Simulation summary

According to DFT-PBEsol, tetragonal NaLaHf2O6 [P4/mmm] (remark: doubtful) has a mean electron mass of 0.58 electron masses.